Relaxed structures from a DFT study of a Ga vacancy near the interface of SiO2 on the polar faces of GaN

They can include metastable forms and reference structures, such as a clean host or a free molecule. Learned potentials proposed many of the starting structures, and made any amorphous part.

A periodic cell (Ga78H6N75O73Si33, charge +1), relaxed in r2SCAN:
265
Lattice="11.4786 0 0 -0.4415 11.4701 0 0.483 -0.349 25.1699" pbc="T T T"
N 2.243 8.901 0.412
N 8.395 7.236 0.506
N 4.535 11.151 0.607
N 9.313 4.218 0.7
N 3.155 5.781 0.745
N 0.034 6.516 0.685
N 5.359 8.049 0.677
N 1.83 0.5 0.842
N 0.936 3.496 0.837
N 6.194 4.911 0.755
N 10.65 9.598 0.811
N 7.662 10.385 0.836
N 10.249 1.221 0.904
N 7.127 1.964 0.91
N 4.057 2.755 0.978
Ga 1.773 7.14 1.199
Ga 4.014 9.385 1.212
Ga 7.957 5.47 1.277
Ga 4.966 6.25 1.329
Ga 10.183 7.773 1.25
Ga 7.146 8.584 1.322
Ga 0.965 10.131 1.313
Ga 6.702 0.146 1.385
Ga 3.657 0.913 1.357
Ga 8.913 2.463 1.435
Ga 2.687 4.003 1.383
Ga 11.053 4.777 1.351
Ga 0.496 1.729 1.5
Ga 9.395 10.918 1.485
Ga 5.821 3.225 1.552
N 1.775 7.124 3.201
N 10.174 7.804 3.225
N 4.034 9.355 3.204
N 6.691 0.156 3.347
N 3.612 0.943 3.349
N 11.069 4.739 3.3
N 7.965 5.526 3.278
N 4.906 6.304 3.324
N 7.121 8.566 3.279
N 0.957 10.104 3.263
N 0.521 1.707 3.422
N 8.878 2.46 3.389
N 2.687 4.025 3.379
N 9.355 10.871 3.41
N 5.79 3.237 3.474
Ga 3.093 5.853 3.534
Ga 8.445 7.293 3.943
Ga 5.348 8.107 3.923
Ga 10.685 9.559 3.928
Ga 1.846 0.394 3.971
Ga 10.221 1.192 4.016
Ga 7.122 1.931 4.021
Ga 4.008 2.727 4.032
Ga 0.907 3.504 3.993
Ga 9.296 4.264 3.96
Ga 6.224 5.04 4.018
Ga 0.023 6.541 3.959
Ga 2.289 8.861 3.975
Ga 7.577 10.347 3.965
Ga 4.481 11.116 3.958
N -0.058 6.457 5.835
N 2.367 8.923 5.848
N 1.835 0.398 5.926
N 0.91 3.465 5.931
N 9.238 4.223 5.912
N 8.419 7.298 5.907
N 5.378 8.096 5.904
N 10.7 9.558 5.88
N 7.588 10.351 5.928
N 4.518 11.163 5.924
N 10.22 1.169 5.968
N 7.086 1.955 5.963
N 3.961 2.807 5.999
N 6.12 5.08 5.984
Ga 8.867 2.444 6.542
Ga 11.04 4.75 6.48
Ga 10.257 7.764 6.48
Ga 4.043 9.36 6.528
Ga 1.005 10.017 6.517
Ga 9.386 10.809 6.53
Ga 6.715 0.155 6.575
Ga 3.586 0.908 6.55
Ga 0.526 1.65 6.561
Ga 5.778 3.254 6.593
Ga 7.979 5.533 6.583
Ga 7.158 8.582 6.574
Ga 2.555 3.965 6.711
Ga 4.966 6.446 6.762
N 2.727 6.3 7.142
N 2.076 6.842 8.07
N 11.136 4.608 8.445
N 6.768 0.107 8.539
N 3.642 0.841 8.51
N 0.603 1.608 8.524
N 8.907 2.403 8.473
N 5.834 3.2 8.544
N 10.294 7.746 8.459
N 7.213 8.527 8.547
N 4.188 9.275 8.528
N 1.039 10.003 8.523
N 9.445 10.763 8.487
N 2.72 3.915 8.616
N 8.049 5.473 8.552
N 5.061 6.24 8.683
Ga 0.155 6.407 8.846
Ga 10.259 1.122 9.016
Ga 2.421 8.767 9.049
Ga 4.075 2.613 9.123
Ga 9.372 4.165 9.116
Ga 4.56 11.087 9.135
Ga 1.903 0.328 9.217
Ga 7.165 1.905 9.154
Ga 0.937 3.373 9.244
Ga 8.538 7.25 9.184
Ga 10.765 9.489 9.175
Ga 7.689 10.313 9.173
Ga 6.352 4.919 9.306
Ga 5.508 8.033 9.29
Ga 3.462 5.491 9.392
N 0.303 6.467 10.736
N 10.245 1.134 10.893
N 4.008 2.709 11.002
N 2.404 8.719 11
N 7.141 1.912 11.101
N 9.381 4.163 11.055
N 7.762 10.323 11.122
N 4.55 11.101 11.126
N 0.909 3.366 11.245
N 3.265 5.69 11.223
N 8.543 7.229 11.159
N 10.821 9.438 11.226
N 1.945 0.356 11.267
N 6.253 4.904 11.305
N 5.512 8.021 11.29
Ga 4.133 9.297 11.515
Ga 11.134 4.807 11.559
Ga 10.403 7.545 11.596
Ga 6.823 0.112 11.721
Ga 0.437 1.497 11.739
Ga 8.945 2.373 11.67
Ga 9.56 10.855 11.678
Ga 3.764 0.984 11.774
Ga 5.75 3.063 11.791
Ga 8.066 5.413 11.78
Ga 1.903 6.968 11.759
Ga 2.713 3.897 11.88
Ga 7.322 8.582 11.916
Ga 1.13 9.976 11.86
Ga 4.99 6.234 12.041
O 10.686 6.049 12.979
O 11 0.294 13.184
O 4.925 1.999 13.244
H 1.656 6.957 13.262
O 8.974 1.962 13.433
H 2.707 3.828 13.397
O 6.237 11.248 13.456
O 8.262 5.285 13.561
O 1.64 9.762 13.575
O 7.471 8.899 13.703
O 4.894 6.335 13.844
Si 9.695 5.574 14.214
Si 9.863 0.905 14.26
Si 7.122 10.317 14.426
Si 5.032 2.401 14.846
O 8.544 11.096 14.751
O 6.125 3.622 14.859
O 10.27 4.24 14.893
O 3.233 8.062 14.878
Si 2.462 9.485 14.926
O 3.608 10.64 14.991
Si 3.989 6.658 15.149
O 2.869 5.471 15.307
O 9.709 6.811 15.253
O 3.592 2.901 15.373
O 10.636 1.668 15.453
O 1.064 3.458 15.683
O 6.153 10.203 15.733
O 5.522 1.181 15.771
Si 10.968 3.194 15.912
Si 2.56 4.011 15.944
O 7.426 5.854 16
Si 4.803 11.064 16.01
Si 6.84 4.326 16.144
O 1.541 9.533 16.238
Si 8.588 6.944 16.409
O 4.822 6.791 16.564
O 8.252 8.522 16.611
O 7.976 3.313 16.674
O 10.536 9.895 16.857
O 5.683 4.449 17.279
O 10.415 3.365 17.439
O 2.681 4.138 17.523
Si 0.537 9.598 17.483
Si 9.054 9.651 17.475
O 4.283 10.798 17.515
O 8.132 10.968 17.666
O 9.177 6.474 17.84
Si 5.328 5.929 17.867
Si 8.886 3.21 18.023
O 0.555 8.186 18.3
O 0.99 10.805 18.483
O 6.667 6.428 18.676
O 8.639 1.821 18.791
Si 2.792 4.889 18.929
O 4.13 5.814 18.939
Si 4.922 -0.16 19.041
Si 8.052 0.328 18.977
Si 8.203 5.975 19.043
O 9.38 9.175 18.995
O 6.461 0.312 19.147
O 8.426 4.366 19.071
O 1.507 5.832 19.196
O 4.025 1.173 19.288
Si 1.028 7.325 19.596
Si 1.232 -0.124 20.009
O 2.92 3.678 19.965
O 4.079 10.066 20.029
O 1.652 1.423 20.231
O 2.305 8.076 20.237
Si 3.134 2.115 20.275
Si 9.461 10.1 20.333
O 8.186 11.087 20.323
O 8.656 6.624 20.442
O 10.731 11.091 20.409
O 11.276 7.149 20.663
Si 2.898 9.409 20.94
O 1.714 10.505 21.029
Si 9.805 7.378 21.298
O 9.517 8.965 21.469
O 3.932 2.216 21.674
O 5.295 0.056 22.342
O 3.224 8.967 22.48
Si 4.789 1.498 22.814
O 9.654 6.778 22.83
O 5.698 8.985 23.4
O 11.015 4.588 23.532
O 1.078 7.68 23.488
O 9.702 2.246 23.627
O 6.01 2.251 23.587
O 8.31 4.448 23.629
O 4.856 4.465 23.552
O 2.267 5.076 23.581
O 6.935 6.587 23.64
O 1.064 1.236 23.735
O 7.738 -0.218 23.805
O 4.242 6.923 23.799
Si 2.231 8.749 23.758
O 8.286 8.66 23.811
O 1.578 10.245 23.848
Ga 5.553 10.722 23.782
O 9.864 10.68 23.817
Ga 0.685 5.931 23.893
Si 8.493 7.074 23.925
O 3.647 1.074 23.957
Si 9.732 3.788 24.042
Ga 6.559 4.016 23.964
Ga 10.799 0.921 24.095
Si 3.72 5.409 24.095
Si 5.698 7.583 24.07
Si 2.256 0.319 24.249
Si 8.397 10.194 24.231
H 1.42 3.082 24.982
H 11.077 9.37 24.964
H 7.568 1.591 25.053
H 4.639 2.423 25.133

A periodic cell (Ga78H6N75O73Si33, charge +2, net moment 1 μB), relaxed in r2SCAN:
265
Lattice="11.4786 0 0 -0.4415 11.4701 0 0.483 -0.349 25.1699" pbc="T T T"
N 2.303 8.851 0.413
N 8.469 7.224 0.517
N 4.586 11.128 0.59
N 9.384 4.199 0.701
N 3.239 5.737 0.724
N 0.128 6.479 0.704
N 5.406 8.03 0.673
N 1.871 0.456 0.836
N 1.013 3.463 0.841
N 6.279 4.958 0.78
N 10.698 9.57 0.821
N 7.71 10.368 0.839
N 10.3 1.192 0.896
N 7.19 1.952 0.871
N 4.109 2.73 0.912
Ga 1.881 7.07 1.245
Ga 10.265 7.745 1.247
Ga 4.064 9.367 1.212
Ga 3.702 0.893 1.334
Ga 8.058 5.464 1.322
Ga 7.197 8.569 1.334
Ga 1.017 10.088 1.314
Ga 6.752 0.137 1.378
Ga 8.974 2.442 1.436
Ga 2.76 3.991 1.436
Ga 11.133 4.737 1.357
Ga 4.992 6.248 1.413
Ga 0.549 1.702 1.497
Ga 5.876 3.218 1.48
Ga 9.444 10.896 1.496
N 10.245 7.786 3.231
N 4.088 9.325 3.207
N 6.743 0.135 3.333
N 3.67 0.902 3.314
N 11.146 4.719 3.309
N 8.063 5.508 3.282
N 4.977 6.275 3.333
N 1.89 7.053 3.253
N 7.182 8.546 3.281
N 1.014 10.073 3.272
N 0.576 1.679 3.416
N 8.945 2.445 3.383
N 5.859 3.211 3.402
N 2.763 3.985 3.362
N 9.411 10.851 3.416
Ga 3.196 5.784 3.939
Ga 0.11 6.525 3.863
Ga 8.504 7.279 3.948
Ga 5.41 8.068 3.939
Ga 2.342 8.82 3.907
Ga 10.736 9.548 3.947
Ga 1.906 0.381 3.964
Ga 10.28 1.175 4.027
Ga 7.178 1.916 4
Ga 4.084 2.687 3.998
Ga 0.997 3.472 3.996
Ga 9.377 4.239 3.971
Ga 6.309 5.004 3.988
Ga 7.627 10.331 3.974
Ga 4.536 11.092 3.953
N -0.12 6.449 5.803
N 2.403 9.038 5.843
N 1.891 0.38 5.919
N 7.162 1.92 5.936
N 4.076 2.687 5.949
N 0.996 3.45 5.928
N 9.358 4.234 5.917
N 6.305 5.002 5.932
N 3.374 5.621 5.861
N 8.488 7.284 5.906
N 5.428 8.056 5.906
N 10.739 9.564 5.901
N 7.629 10.331 5.926
N 4.545 11.095 5.918
N 10.28 1.165 5.97
Ga 6.755 0.137 6.58
Ga 3.647 0.886 6.57
Ga 0.584 1.662 6.582
Ga 8.926 2.44 6.55
Ga 5.853 3.216 6.571
Ga 2.729 3.956 6.6
Ga 11.138 4.673 6.561
Ga 8.057 5.51 6.606
Ga 5.021 6.295 6.62
Ga 10.233 7.832 6.567
Ga 7.186 8.563 6.592
Ga 4.153 9.316 6.616
Ga 0.975 10.097 6.619
Ga 9.403 10.829 6.558
N 6.766 0.135 8.531
N 3.645 0.893 8.515
N 0.608 1.664 8.531
N 8.919 2.444 8.471
N 5.846 3.223 8.511
N 2.721 3.994 8.521
N 11.141 4.693 8.484
N 10.257 7.802 8.498
N 7.197 8.557 8.547
N 9.437 10.806 8.502
N 8.038 5.504 8.561
N 5.004 6.273 8.561
N 1.935 7.034 8.611
N 4.14 9.315 8.564
N 1.014 10.094 8.573
Ga 10.269 1.168 9.036
Ga 0.128 6.503 8.967
Ga 4.06 2.712 9.09
Ga 9.366 4.206 9.147
Ga 7.165 1.942 9.152
Ga 0.98 3.445 9.222
Ga 3.25 5.737 9.209
Ga 8.505 7.28 9.217
Ga 5.468 8.029 9.249
Ga 2.354 8.828 9.168
Ga 10.746 9.544 9.239
Ga 7.677 10.341 9.189
Ga 4.552 11.136 9.156
Ga 1.911 0.403 9.26
Ga 6.277 4.971 9.263
N 0.252 6.524 10.846
N 10.239 1.182 10.907
N 3.996 2.755 10.966
N 7.131 1.954 11.094
N 9.367 4.202 11.077
N 3.242 5.758 11.13
N 2.39 8.803 11.114
N 7.748 10.364 11.129
N 4.542 11.152 11.127
N 0.909 3.425 11.232
N 8.52 7.267 11.179
N 1.936 0.41 11.302
N 6.229 4.948 11.262
N 5.495 8.051 11.251
N 10.797 9.486 11.26
Ga 4.145 9.346 11.533
Ga 11.117 4.838 11.61
Ga 6.81 0.159 11.725
Ga 0.432 1.564 11.744
Ga 8.928 2.413 11.686
Ga 10.361 7.596 11.68
Ga 9.54 10.907 11.704
Ga 3.759 1.047 11.78
Ga 5.728 3.114 11.754
Ga 2.729 3.988 11.819
Ga 8.028 5.448 11.779
Ga 1.912 7.001 11.799
Ga 7.286 8.614 11.908
Ga 1.099 10.039 11.934
Ga 4.937 6.262 11.984
O 10.641 6.069 13.034
O 10.97 0.332 13.198
O 4.886 2.029 13.22
H 2.746 3.927 13.342
H 1.663 6.923 13.301
O 8.929 1.973 13.441
O 6.201 11.276 13.454
O 8.198 5.318 13.563
O 7.431 8.921 13.696
O 1.465 9.762 13.669
O 4.843 6.362 13.798
Si 9.624 5.588 14.24
Si 9.825 0.924 14.272
Si 7.084 10.337 14.42
Si 4.972 2.417 14.829
O 8.508 11.109 14.753
O 6.073 3.629 14.865
O 10.176 4.242 14.914
O 3.194 8.079 14.867
Si 2.398 9.486 14.94
O 3.549 10.644 14.951
Si 3.957 6.672 15.117
O 2.836 5.489 15.297
O 9.652 6.821 15.284
O 3.528 2.914 15.353
O 10.587 1.681 15.476
O 1 3.496 15.657
O 6.105 10.218 15.718
O 5.447 1.187 15.751
Si 10.911 3.211 15.92
Si 2.502 4.032 15.921
O 7.388 5.836 16.028
Si 4.744 11.067 15.972
Si 6.789 4.311 16.157
O 1.541 9.529 16.295
Si 8.534 6.94 16.438
O 4.798 6.794 16.534
O 8.179 8.514 16.638
O 7.916 3.29 16.691
O 10.488 9.855 16.836
O 5.629 4.446 17.29
O 10.365 3.381 17.452
O 2.602 4.154 17.507
Si 0.478 9.553 17.481
Si 9.007 9.643 17.472
O 4.226 10.78 17.48
O 8.095 10.968 17.663
Si 5.285 5.939 17.849
O 9.128 6.481 17.873
Si 8.838 3.206 18.032
O 0.5 8.126 18.268
O 0.897 10.734 18.524
O 6.614 6.428 18.688
O 8.604 1.817 18.806
Si 2.752 4.899 18.91
O 4.075 5.837 18.913
Si 4.869 -0.153 18.989
Si 8 0.33 18.963
O 9.353 9.184 18.998
O 6.403 0.327 19.112
O 8.366 4.358 19.082
Si 8.146 5.965 19.058
O 3.953 1.173 19.22
O 1.475 5.827 19.25
Si 0.98 7.325 19.589
O 2.909 3.675 19.939
Si 1.147 -0.137 20.016
O 4.034 10.108 20.032
O 1.527 1.435 20.107
Si 3.013 2.094 20.168
O 2.225 8.13 20.241
Si 9.388 10.095 20.343
O 8.114 11.08 20.318
O 8.602 6.593 20.476
O 10.67 11.067 20.485
O 11.227 7.176 20.654
Si 2.847 9.448 20.932
O 1.698 10.585 21.061
Si 9.762 7.378 21.285
O 9.412 8.951 21.476
O 3.704 2.066 21.635
O 5.476 0.088 22.291
O 3.225 9.011 22.477
Si 4.651 1.392 22.69
O 9.703 6.788 22.835
O 5.864 2.288 23.371
O 5.688 8.947 23.378
O 11.124 4.533 23.533
O 1.173 7.575 23.461
O 9.737 2.22 23.641
O 4.977 4.339 23.584
O 8.46 4.484 23.585
O 2.37 4.949 23.573
O 1.093 1.184 23.724
O 6.987 6.516 23.673
O 4.349 6.802 23.735
O 7.764 -0.247 23.807
O 8.239 8.621 23.836
Si 2.255 8.701 23.757
O 9.889 10.631 23.813
Ga 5.584 10.685 23.791
O 3.676 0.859 23.899
Ga 0.807 5.849 23.907
O 1.502 10.146 23.888
Ga 6.725 4.478 24.011
Si 8.578 7.06 23.951
Ga 10.825 0.877 24.088
Si 9.834 3.759 24.051
Si 3.802 5.314 24.111
Si 5.733 7.563 24.084
Si 8.424 10.163 24.238
Si 2.237 0.22 24.25
H 7.693 1.568 25.016
H 1.502 3.059 24.987
H 11.129 9.352 24.976
H 4.657 2.417 25.067

A periodic cell (Ga78H6N75O73Si33, charge +3), relaxed in r2SCAN:
265
Lattice="11.4786 0 0 -0.4415 11.4701 0 0.483 -0.349 25.1699" pbc="T T T"
N 2.288 8.857 0.419
N 8.438 7.202 0.516
N 4.572 11.115 0.62
N 9.358 4.186 0.719
N 3.206 5.726 0.694
N 0.088 6.479 0.687
N 5.386 8.008 0.698
N 6.219 4.885 0.76
N 10.691 9.56 0.84
N 1.867 0.454 0.863
N 10.293 1.19 0.924
N 7.172 1.928 0.92
N 0.989 3.469 0.871
N 7.698 10.351 0.861
N 4.082 2.728 0.989
Ga 1.859 7.065 1.161
Ga 10.231 7.729 1.224
Ga 4.05 9.348 1.195
Ga 3.696 0.885 1.337
Ga 11.101 4.746 1.339
Ga 7.985 5.434 1.252
Ga 7.177 8.545 1.31
Ga 1.014 10.082 1.299
Ga 6.735 0.111 1.379
Ga 8.955 2.432 1.432
Ga 2.741 4.009 1.431
Ga 4.965 6.204 1.361
Ga 0.544 1.697 1.496
Ga 5.855 3.189 1.527
Ga 9.432 10.89 1.484
N 1.873 7.048 3.139
N 4.054 9.308 3.245
N 11.131 4.736 3.338
N 8.021 5.498 3.271
N 4.933 6.261 3.338
N 10.244 7.768 3.256
N 7.17 8.531 3.288
N 1.012 10.05 3.298
N 6.72 0.117 3.363
N 3.652 0.901 3.352
N 0.568 1.667 3.437
N 8.928 2.442 3.407
N 2.741 4.006 3.397
N 9.396 10.842 3.425
N 5.838 3.197 3.457
Ga 0.154 6.538 3.825
Ga 9.35 4.251 3.94
Ga 3.137 5.824 3.898
Ga 8.494 7.259 3.915
Ga 5.395 8.052 3.901
Ga 2.311 8.75 3.875
Ga 10.721 9.541 3.919
Ga 4.508 11.074 3.946
Ga 1.895 0.358 3.952
Ga 10.265 1.168 4.008
Ga 7.161 1.901 3.999
Ga 4.051 2.694 3.994
Ga 0.977 3.466 3.976
Ga 6.271 5.006 3.968
Ga 7.612 10.314 3.954
N 1.884 0.289 5.935
N 0.98 3.432 5.929
N 9.379 4.288 5.916
N 6.209 5.04 5.944
N 2.923 6.021 5.92
N 0.434 6.607 5.874
N 8.549 7.271 5.903
N 5.417 8.049 5.904
N 2.232 8.459 5.92
N 10.73 9.558 5.895
N 7.612 10.319 5.929
N 4.467 11.037 5.941
N 10.267 1.159 5.973
N 7.135 1.918 5.954
N 4.012 2.752 5.976
N 1.86 7.024 6.414
Ga 3.613 0.897 6.545
Ga 0.58 1.626 6.549
Ga 8.924 2.457 6.512
Ga 5.821 3.227 6.545
Ga 11.188 4.738 6.49
Ga 10.327 7.8 6.499
Ga 9.39 10.818 6.533
Ga 6.716 0.109 6.551
Ga 2.67 4.066 6.554
Ga 8.015 5.523 6.565
Ga 4.885 6.328 6.572
Ga 7.194 8.544 6.559
Ga 4.058 9.231 6.564
Ga 0.992 9.976 6.569
N 8.907 2.439 8.447
N 11.138 4.687 8.44
N 6.753 0.126 8.519
N 3.625 0.889 8.511
N 0.602 1.667 8.518
N 5.829 3.23 8.504
N 2.692 4.04 8.509
N 8.026 5.512 8.54
N 4.955 6.288 8.55
N 10.255 7.813 8.459
N 7.17 8.555 8.537
N 4.106 9.287 8.545
N 9.435 10.795 8.495
N 1.005 10.059 8.563
Ga 10.256 1.163 9.011
Ga 11.367 6.436 9.041
Ga 7.154 1.937 9.126
Ga 4.056 2.692 9.068
Ga 9.335 4.186 9.11
Ga 4.558 11.151 9.142
Ga 0.962 3.44 9.219
Ga 6.296 4.965 9.241
Ga 8.467 7.291 9.195
Ga 10.726 9.548 9.244
Ga 7.67 10.34 9.173
Ga 1.89 0.435 9.258
Ga 5.455 8.036 9.264
Ga 2.413 9.109 9.333
Ga 3.439 5.537 9.366
N 0.3 6.543 10.812
N 10.237 1.188 10.883
N 3.983 2.779 10.951
N 9.38 4.215 11.04
N 7.128 1.963 11.074
N 7.75 10.368 11.115
N 4.538 11.164 11.112
N 0.906 3.431 11.226
N 6.231 4.962 11.244
N 3.25 5.763 11.189
N 8.538 7.276 11.151
N 2.419 8.829 11.182
N 1.934 0.418 11.301
N 5.503 8.059 11.267
N 10.804 9.49 11.267
Ga 11.121 4.837 11.616
Ga 4.202 9.378 11.641
Ga 6.82 0.172 11.721
Ga 8.928 2.422 11.661
Ga 5.731 3.122 11.75
Ga 10.368 7.61 11.699
Ga 9.531 10.921 11.697
Ga 3.767 1.065 11.787
Ga 0.416 1.564 11.752
Ga 8.041 5.456 11.756
Ga 1.923 7.019 11.831
Ga 2.711 3.961 11.866
Ga 7.311 8.624 11.912
Ga 4.982 6.276 12.035
Ga 1.075 10.077 12.002
O 10.648 6.097 12.992
O 10.982 0.353 13.174
O 4.897 2.039 13.198
H 1.625 6.927 13.316
O 8.919 1.972 13.407
H 2.726 3.914 13.38
O 6.155 11.17 13.414
O 8.226 5.315 13.529
O 7.462 8.891 13.699
O 1.466 9.777 13.712
O 4.865 6.351 13.826
Si 9.642 5.595 14.227
Si 9.823 0.94 14.257
Si 7.086 10.308 14.42
O 8.503 11.114 14.689
Si 4.997 2.432 14.824
O 6.097 3.643 14.829
O 10.234 4.244 14.845
O 3.205 8.077 14.816
Si 2.423 9.49 14.977
O 3.579 10.641 14.955
Si 3.963 6.678 15.143
O 3.551 2.924 15.334
O 2.848 5.489 15.305
O 9.678 6.828 15.257
O 10.591 1.697 15.445
O 5.489 1.19 15.711
O 1.028 3.49 15.653
O 6.123 10.219 15.724
Si 10.935 3.224 15.903
Si 2.526 4.029 15.947
O 7.409 5.866 15.978
Si 4.765 11.08 15.992
Si 6.808 4.343 16.129
O 1.6 9.512 16.341
Si 8.559 6.959 16.422
O 4.799 6.829 16.546
O 8.24 8.54 16.616
O 7.936 3.322 16.657
O 10.553 9.868 16.843
O 5.636 4.475 17.243
O 10.373 3.408 17.418
O 2.636 4.134 17.524
Si 0.529 9.576 17.534
Si 9.071 9.655 17.479
O 4.24 10.829 17.49
O 8.158 10.98 17.646
O 9.148 6.478 17.844
Si 5.296 5.952 17.854
Si 8.847 3.223 18.011
O 0.535 8.153 18.321
O 0.948 10.786 18.54
O 6.638 6.442 18.657
O 8.619 1.828 18.768
Si 2.776 4.877 18.939
O 4.095 5.827 18.915
Si 4.914 -0.167 19.03
Si 8.052 0.328 18.957
Si 8.168 5.979 19.044
O 9.409 9.197 19.001
O 6.461 0.283 19.105
O 8.376 4.37 19.059
O 1.489 5.807 19.237
O 4.031 1.165 19.312
Si 1.015 7.304 19.62
O 2.95 3.665 19.967
O 4.075 10.048 20.005
Si 1.224 -0.128 20.064
O 1.652 1.421 20.261
Si 3.138 2.104 20.298
O 2.287 8.07 20.256
O 8.187 11.099 20.309
O 8.629 6.62 20.444
Si 9.456 10.106 20.354
O 10.733 11.082 20.5
O 11.259 7.145 20.682
Si 2.905 9.401 20.937
O 1.738 10.512 21.066
Si 9.783 7.371 21.296
O 9.469 8.953 21.478
O 3.924 2.193 21.709
O 5.348 0.047 22.325
O 3.258 8.96 22.477
Si 4.814 1.472 22.82
O 9.665 6.749 22.825
O 5.728 8.958 23.43
O 4.917 4.467 23.472
O 11.052 4.551 23.546
O 1.121 7.637 23.498
O 6.02 2.223 23.624
O 2.309 5.027 23.552
O 9.727 2.206 23.656
O 8.349 4.423 23.661
O 6.961 6.552 23.66
Si 2.274 8.709 23.749
O 7.778 -0.245 23.832
O 1.106 1.204 23.765
O 4.261 6.903 23.797
O 8.309 8.624 23.846
Ga 5.594 10.7 23.759
Ga 0.736 5.886 23.869
Si 8.519 7.036 23.928
O 1.592 10.191 23.883
O 9.907 10.637 23.859
O 3.696 0.997 23.977
Si 9.77 3.753 24.05
Ga 6.588 3.994 23.953
Ga 10.838 0.885 24.096
Si 3.767 5.367 24.053
Si 5.721 7.547 24.081
Si 8.432 10.159 24.248
Si 2.291 0.268 24.258
H 1.485 3.06 25.015
H 11.119 9.341 24.992
H 7.623 1.549 25.061
H 4.656 2.406 25.142
